{"formula": "K4O4Ru", "sg": "No. 87", "xc": "r2SCAN", "largest atomic moment [μB]": 1.00, "magnetisation [T]": 0.00, "lead of parallel spins over the best other order [meV per magnetic atom]": -4}
{"formula": "CrGaO4V", "sg": "No. 74", "xc": "r²SCAN+U", "largest atomic moment [μB]": 2.40, "magnetisation [T]": 0.00, "lead of parallel spins over the best other order [meV per magnetic atom]": -163}
{"formula": "Fe3Li4MnO8", "sg": "No. 2", "xc": "r²SCAN+U", "largest atomic moment [μB]": 3.96, "magnetisation [T]": 0.00, "lead of parallel spins over the best other order [meV per magnetic atom]": -40}
{"formula": "Ba2MnO6Rh", "sg": "No. 12", "xc": "r²SCAN+U", "largest atomic moment [μB]": 2.56, "magnetisation [T]": 0.00, "lead of parallel spins over the best other order [meV per magnetic atom]": -3}
{"formula": "LaFe4P2", "sg": "P42/mnm", "xc": "r2SCAN", "largest atomic moment [μB]": 2.78, "magnetisation [T]": 1.17, "size of the spin polarisation at Fermi level [%]": 65, "lead of parallel spins over the best other order [meV per magnetic atom]": 36}
{"formula": "MnNi2O3", "sg": "No. 164", "xc": "r²SCAN+U", "largest atomic moment [μB]": 4.19, "magnetisation [T]": 0.00, "lead of parallel spins over the best other order [meV per magnetic atom]": -100}
{"formula": "S3TiY", "sg": "No. 62", "xc": "r²SCAN+rVV10", "largest atomic moment [μB]": 0.74, "magnetisation [T]": 0.12, "size of the spin polarisation at Fermi level [%]": 100, "lead of parallel spins over the best other order [meV per magnetic atom]": 12}
{"formula": "Na2HgMoF4", "sg": "I4/m", "xc": "r²SCAN+U", "largest atomic moment [μB]": 2.03, "magnetisation [T]": 0.00, "lead of parallel spins over the best other order [meV per magnetic atom]": -286}
{"formula": "Cl3LiNi", "sg": "No. 70", "xc": "r²SCAN+U", "largest atomic moment [μB]": 1.68, "magnetisation [T]": 0.24, "lead of parallel spins over the best other order [meV per magnetic atom]": 1.9}
{"formula": "UAl3", "sg": "Pm-3m", "xc": "PBE", "largest atomic moment [μB]": 2.04, "magnetisation [T]": 0.00, "size of the spin polarisation at Fermi level [%]": 0.0, "lead of parallel spins over the best other order [meV per magnetic atom]": -86}
{"formula": "Br5CoCs3", "sg": "No. 140", "xc": "PBE", "largest atomic moment [μB]": 2.36, "magnetisation [T]": 0.00, "lead of parallel spins over the best other order [meV per magnetic atom]": 0.0}
{"formula": "Hf2N4UZr", "sg": "No. 187", "xc": "r2SCAN", "largest atomic moment [μB]": 1.76, "magnetisation [T]": 0.28, "size of the spin polarisation at Fermi level [%]": 55, "lead of parallel spins over the best other order [meV per magnetic atom]": 10.5}
{"formula": "BiZr3", "sg": "No. 221", "xc": "r2SCAN", "largest atomic moment [μB]": 0.11, "magnetisation [T]": 0.06, "size of the spin polarisation at Fermi level [%]": 1, "lead of parallel spins over the best other order [meV per magnetic atom]": 0.5}
{"formula": "KCu2F6", "sg": "I41md", "xc": "r2SCAN", "largest atomic moment [μB]": 0.98, "magnetisation [T]": 0.00, "size of the spin polarisation at Fermi level [%]": 0.0, "lead of parallel spins over the best other order [meV per magnetic atom]": -49.6}
{"formula": "Li2Mn3S4", "sg": "No. 50", "xc": "r²SCAN+rVV10", "largest atomic moment [μB]": 4.06, "magnetisation [T]": 0.00, "lead of parallel spins over the best other order [meV per magnetic atom]": -328}
{"formula": "double perovskite La2NaO6Os", "xc": "PBE", "largest atomic moment [μB]": 1.30, "magnetisation [T]": 0.00, "lead of parallel spins over the best other order [meV per magnetic atom]": -19}
{"formula": "FeO6RuSr2", "sg": "No. 2", "xc": "r²SCAN+U", "largest atomic moment [μB]": 3.92, "magnetisation [T]": 0.00, "lead of parallel spins over the best other order [meV per magnetic atom]": -67}
{"formula": "CrMoNa2S4", "sg": "No. 13", "xc": "r2SCAN", "largest atomic moment [μB]": 2.74, "magnetisation [T]": 0.00, "lead of parallel spins over the best other order [meV per magnetic atom]": -321.8}
{"formula": "Tl7Ni2F11", "sg": "Imm2", "xc": "r²SCAN+U", "largest atomic moment [μB]": 1.73, "magnetisation [T]": 0.00, "lead of parallel spins over the best other order [meV per magnetic atom]": -56.8}
{"formula": "Cs3NiO6", "sg": "No. 2", "xc": "r²SCAN+U", "remark": "the magnetic order is undecided", "largest atomic moment [μB]": 0.79, "magnetisation [T]": 0.05, "lead of parallel spins over the best other order [meV per magnetic atom]": -1}
{"formula": "KCuVO4", "sg": "I-4", "xc": "r2SCAN", "largest atomic moment [μB]": 0.64, "magnetisation [T]": 0.00, "lead of parallel spins over the best other order [meV per magnetic atom]": -11}
{"formula": "WMoCl6", "sg": "P-31m", "xc": "r²SCAN+U+rVV10", "largest atomic moment [μB]": 2.07, "magnetisation [T]": 0.00}
{"formula": "CeCoGa5", "sg": "No. 123", "xc": "r2SCAN", "largest atomic moment [μB]": 0.59, "magnetisation [T]": 0.07, "size of the spin polarisation at Fermi level [%]": 27, "lead of parallel spins over the best other order [meV per magnetic atom]": 6}
{"formula": "F6FeMn", "sg": "No. 2", "xc": "r²SCAN+U", "remark": "the magnetic order is undecided", "largest atomic moment [μB]": 4.03, "magnetisation [T]": 0.00, "lead of parallel spins over the best other order [meV per magnetic atom]": -53}
{"formula": "CdF6Rh", "sg": "No. 148", "xc": "r2SCAN", "remark": "the magnetic order is undecided", "largest atomic moment [μB]": 0.58, "magnetisation [T]": 0.11, "lead of parallel spins over the best other order [meV per magnetic atom]": 0.0}
{"formula": "Cl2Mn", "sg": "No. 2", "xc": "PBE", "largest atomic moment [μB]": 4.33, "magnetisation [T]": 0.00, "lead of parallel spins over the best other order [meV per magnetic atom]": -44}
{"formula": "Cu3Mn4Ni3Si2", "sg": "No. 187", "xc": "r2SCAN", "largest atomic moment [μB]": 3.91, "magnetisation [T]": 0.00, "size of the spin polarisation at Fermi level [%]": 0.0, "lead of parallel spins over the best other order [meV per magnetic atom]": -91}
{"formula": "B3N3PaU2", "sg": "No. 63", "xc": "r2SCAN", "largest atomic moment [μB]": 1.56, "magnetisation [T]": 0.00, "size of the spin polarisation at Fermi level [%]": 0.0, "lead of parallel spins over the best other order [meV per magnetic atom]": -35}
{"formula": "CsMn3O6", "sg": "No. 8", "xc": "r²SCAN+U", "largest atomic moment [μB]": 3.36, "magnetisation [T]": 0.00, "lead of parallel spins over the best other order [meV per magnetic atom]": -8}
{"formula": "Bi2Cs3Mn2O9", "sg": "No. 155", "xc": "r²SCAN+U", "largest atomic moment [μB]": 2.59, "magnetisation [T]": 0.00, "lead of parallel spins over the best other order [meV per magnetic atom]": -3}
{"formula": "CrH2V", "sg": "No. 12", "xc": "r2SCAN", "largest atomic moment [μB]": 2.62, "magnetisation [T]": 0.00, "size of the spin polarisation at Fermi level [%]": 0.0, "lead of parallel spins over the best other order [meV per magnetic atom]": -163}
{"formula": "AsFeK", "sg": "No. 129", "xc": "r2SCAN", "largest atomic moment [μB]": 3.04, "magnetisation [T]": 0.00, "lead of parallel spins over the best other order [meV per magnetic atom]": -323}